compound, space group, case, functional, result
ε-InSe, P-6m2, -3% biaxial strain in the (0001) plane, PBE+D4, "energy relative to the unstrained cell 13.34 meV/atom; mean in-plane stress, positive in tension -2.559 GPa"
HfTiMoN3 (hafnium titanium molybdenum nitride), P3m1, "-4.5% biaxial strain parallel to (11-20), zero out-of-plane strain", PET-OMat-S (machine-learned potential), "energy relative to the unstrained cell 86.47 meV/atom; mean in-plane stress, positive in tension -33.18 GPa"
cubic SrTiO3, Pm-3m, +3% biaxial strain in the (001) plane, DFT-LDA, "energy relative to the unstrained cell 25.31 meV/atom; mean in-plane stress, positive in tension 11.11 GPa"
LaMn2Ge2, I4/mmm, "-4.5% biaxial strain in the (001) plane, other dimensions held", MACE-MPA-0 (machine-learned potential), "energy relative to the unstrained cell 42.45 meV/atom; mean in-plane stress, positive in tension -9.280 GPa"
TiPt2S2Se4, -, "sheet, uniaxial ε = -1% along the shortest lattice translation", SevenNet-0+D3(BJ) (machine-learned potential), "energy relative to the unstrained cell 0.354 meV/atom; uniaxial stress, positive in tension -0.352 N/m"
RuCo3Ge2Si2, Cm, -3% biaxial strain parallel to (001), MACE-MPA-0 (machine-learned potential), "energy relative to the unstrained cell 15.70 meV/atom; mean in-plane stress, positive in tension -5.367 GPa"
BaMg2Bi2, P-3m1, +3% biaxial strain in the (0001) plane, DFT (PBE), "energy relative to the unstrained cell 11.82 meV/atom; mean in-plane stress, positive in tension 1.775 GPa"
WC-type niobium nitride, -, -1.2% biaxial strain parallel to (10-10), PET-OMat-S (machine-learned potential), "energy relative to the unstrained cell 7.130 meV/atom; mean in-plane stress, positive in tension -8.869 GPa"
BaFeCoAs2 (barium iron cobalt arsenide), I-4m2, -2% biaxial strain parallel to (001), PET-OMat-S (machine-learned potential), "energy relative to the unstrained cell 3.447 meV/atom; mean in-plane stress, positive in tension -1.572 GPa"
Ga2SbAs, P-4m2, +1.5% biaxial strain parallel to (100), MACE-MPA-0 (machine-learned potential), "energy relative to the unstrained cell 3.959 meV/atom; mean in-plane stress, positive in tension 1.561 GPa"
RbLaSn2O6 (rubidium lanthanum tin oxide), P4/mmm, -0.75% biaxial strain parallel to (100), DFT (PBEsol), "energy relative to the unstrained cell 1.807 meV/atom; mean in-plane stress, positive in tension -2.595 GPa"
ZrTa4C5, R-3m, +3% biaxial strain in the (0001) plane, PET-OMAD-S (machine-learned potential), "energy relative to the unstrained cell 28.33 meV/atom; mean in-plane stress, positive in tension 13.52 GPa"
CuAu-ordered AlGaN2, -, +1% biaxial strain parallel to (001), r2SCAN+D3(BJ), "energy relative to the unstrained cell 1.886 meV/atom; mean in-plane stress, positive in tension 2.760 GPa"
Mg6ZnO7, R-3m, -0.5% biaxial strain in the (11-20) plane, rigid-ion Morse (force field), "energy relative to the unstrained cell 0.517 meV/atom; mean in-plane stress, positive in tension -1.762 GPa"
Pb4SnS3Te2, I4mm, uniaxial strain ε = +2% along [110], PET-MAD-S 1.6 (machine-learned potential), "energy relative to the unstrained cell 3.591 meV/atom; uniaxial stress, positive in tension 1.894 GPa"
Hf3SnO8 (hafnium tin oxide), Amm2, uniaxial strain ε = -1.5% along [001], PET-OMat-S (machine-learned potential), "energy relative to the unstrained cell 1.860 meV/atom; uniaxial stress, positive in tension -3.579 GPa"
Sn2GeSi3N8, Pm, -2% biaxial strain parallel to (001), DFT (PBEsol), "energy relative to the unstrained cell 10.16 meV/atom; mean in-plane stress, positive in tension -6.441 GPa"
2H delafossite silver cobalt oxide, -, "+2.25% biaxial strain parallel to (0001), zero out-of-plane strain", PBE+U, "energy relative to the unstrained cell 10.93 meV/atom; mean in-plane stress, positive in tension 7.253 GPa"
HfCo5NiGe6 (hafnium cobalt nickel germanide), Cmm2, uniaxial strain ε = +1.5% along [100], SevenNet-l3i5 (machine-learned potential), "energy relative to the unstrained cell 1.461 meV/atom; uniaxial stress, positive in tension 2.338 GPa"
SrPbTi2O6 (strontium lead titanium oxide), Fm-3m, +2% biaxial strain parallel to (001), DFT (PBEsol), "energy relative to the unstrained cell 9.845 meV/atom; mean in-plane stress, positive in tension 6.669 GPa"
InGaN2, R3m, +1.5% biaxial strain in the (0001) plane, DFT (PBEsol), "energy relative to the unstrained cell 5.472 meV/atom; mean in-plane stress, positive in tension 4.450 GPa"
WS2, -, "sheet, +3.2% uniaxial strain in its plane, at right angles to a shortest lattice vector", DFT (PBEsol), "energy relative to the unstrained cell 12.63 meV/atom; uniaxial stress, positive in tension 4.306 N/m"
Ga3AlO6 (gallium aluminum oxide), Cm, "+3% biaxial strain parallel to (001), zero out-of-plane strain", DFT (PBEsol), "energy relative to the unstrained cell 20.47 meV/atom; mean in-plane stress, positive in tension 11.06 GPa"
LiNbO3-type manganese metastannate, -, -3% biaxial strain parallel to (0001), PET-OMat-S (machine-learned potential), "energy relative to the unstrained cell 20.64 meV/atom; mean in-plane stress, positive in tension -8.982 GPa"
sphalerite-type cadmium telluride, -, "+1.5% biaxial strain parallel to (001), zero out-of-plane strain", r2SCAN+D3(BJ), "energy relative to the unstrained cell 4.177 meV/atom; mean in-plane stress, positive in tension 1.284 GPa"
B2Nb2SO7, Cm, -3% biaxial strain in the (010) plane, PET-OMat-S (machine-learned potential), "energy relative to the unstrained cell 26.58 meV/atom; mean in-plane stress, positive in tension -14.37 GPa"
In3GaTe2Se2, P3m1, "-3.6% biaxial strain parallel to (0001), zero out-of-plane strain", r2SCAN+rVV10, "energy relative to the unstrained cell 23.52 meV/atom; mean in-plane stress, positive in tension -3.638 GPa"
α-boron suboxide, -, "+1.6% [1-100] uniaxial strain, lateral dimensions fixed", DFT (PBEsol), "energy relative to the unstrained cell 3.270 meV/atom; uniaxial stress, positive in tension 9.242 GPa"
SnPb2SiGe4, Amm2, +1.5% biaxial strain parallel to (010), DFT (PBE), "energy relative to the unstrained cell 3.676 meV/atom; mean in-plane stress, positive in tension 1.300 GPa"
intermetallic Na2MgCd, P63/mmc, uniaxial strain ε = +3% along [1-100], MACE-MPA-0 (machine-learned potential), "energy relative to the unstrained cell 1.879 meV/atom; uniaxial stress, positive in tension 0.665 GPa"
high quartz (silica), -, "+2% [11-20] uniaxial strain, lateral dimensions fixed", PET-OMAD-S (machine-learned potential), "energy relative to the unstrained cell 3.259 meV/atom; uniaxial stress, positive in tension 3.760 GPa"
TiTa2V5C4, P3m1, -3% biaxial strain in the (0001) plane, MACE-MPA-0 (machine-learned potential), "energy relative to the unstrained cell 29.20 meV/atom; mean in-plane stress, positive in tension -13.69 GPa"